First-principles data

According to r2SCAN meta-GGA, intermetallic RhPd<sub>7</sub>Cu<sub>4</sub> (P-1) has an average Bader volume of Rh of 14.7 Å3, an average Bader volume of Pd of 15.1 Å3 and an average Bader volume of Cu of 11.3 Å3.
According to r2SCAN meta-GGA, sodium nickel hydride (Na<sub>2</sub>NiH<sub>5</sub>) (P4/mmm) has an average Bader volume of Na of 9.6 Å3, an average Bader volume of Ni of 11.8 Å3 and an average Bader volume of H of 10.1 Å3.
According to r2SCAN meta-GGA, BaGePPt<sub>3</sub> (Cmcm) has an average Bader volume of Ba of 26.2 Å3, an average Bader volume of Pt of 25.2 Å3, an average Bader volume of Ge of 16.3 Å3 and an average Bader volume of P of 13.9 Å3.
At the r²SCAN+rVV10 level, thallium calcium bismuth iodide (TlCaBiI<sub>6</sub>) (P312) shows an average Bader volume of Tl of 33.4 Å3, an average Bader volume of Ca of 14.6 Å3, an average Bader volume of Bi of 24.5 Å3 and an average Bader volume of I of 53.0 Å3.
According to r2SCAN meta-GGA, ZnF2 (P42/nmc) has an average Bader volume of Zn of 8.9 Å3 and an average Bader volume of F of 12.2 Å3.
According to r2SCAN meta-GGA, copper tantalum sulfide (CuTaS<sub>3</sub>) (Pnma) has an average Bader volume of Cu of 12.7 Å3, an average Bader volume of Ta of 12.1 Å3 and an average Bader volume of S of 24.9 Å3.
According to r2SCAN meta-GGA, intermetallic Mg<sub>5</sub>Rh<sub>2</sub>Ag (Pbam) has an average Bader volume of Mg of 6.2 Å3, an average Bader volume of Rh of 36.5 Å3 and an average Bader volume of Ag of 30.3 Å3.
At the r2SCAN meta-GGA level, intermetallic CrRu (Cmmm) shows an average Bader volume of Cr of 9.8 Å3 and an average Bader volume of Ru of 16.2 Å3.
According to r2SCAN meta-GGA, zinc gallium chromium selenide (ZnGaCr<sub>4</sub>Se<sub>8</sub>) (F-43m) has an average Bader volume of Zn of 15.3 Å3, an average Bader volume of Ga of 16.2 Å3, an average Bader volume of Cr of 10.9 Å3 and an average Bader volume of Se of 27.9 Å3.
According to r2SCAN meta-GGA, intermetallic CaAuGa<sub>3</sub> (I4mm) has an average Bader volume of Ca of 14.2 Å3, an average Bader volume of Au of 27.7 Å3 and an average Bader volume of Ga of 19.0 Å3.
According to r2SCAN meta-GGA, strontium thorium vanadium oxide (SrThV<sub>2</sub>O<sub>8</sub>) (I-4m2) has an average Bader volume of Sr of 15.5 Å3, an average Bader volume of Th of 17.4 Å3, an average Bader volume of V of 7.6 Å3 and an average Bader volume of O of 16.3 Å3.
At the r2SCAN meta-GGA level, intermetallic La<sub>3</sub>HfPd<sub>12</sub> (P4/mmm) shows an average Bader volume of La of 18.0 Å3, an average Bader volume of Hf of 12.7 Å3 and an average Bader volume of Pd of 18.2 Å3.
According to r2SCAN meta-GGA, intermetallic Mg<sub>2</sub>NiPdGa<sub>4</sub> (Amm2) has an average Bader volume of Mg of 6.3 Å3, an average Bader volume of Ni of 17.9 Å3, an average Bader volume of Pd of 23.8 Å3 and an average Bader volume of Ga of 18.6 Å3.
According to r2SCAN meta-GGA, intermetallic ScMg<sub>2</sub>Ir<sub>2</sub> (Cmmm) has an average Bader volume of Sc of 9.3 Å3, an average Bader volume of Mg of 9.4 Å3 and an average Bader volume of Ir of 30.8 Å3.
According to r2SCAN meta-GGA, YSn3S6 (P21/m) has an average Bader volume of Y of 14.5 Å3, an average Bader volume of Sn of 19.3 Å3 and an average Bader volume of S of 28.0 Å3.
At the r²SCAN+rVV10 level, mercury osmium fluoride (Hg<sub>3</sub>OsF<sub>6</sub>) (C2/m) shows an average Bader volume of Hg of 22.4 Å3, an average Bader volume of Os of 10.4 Å3 and an average Bader volume of F of 14.0 Å3.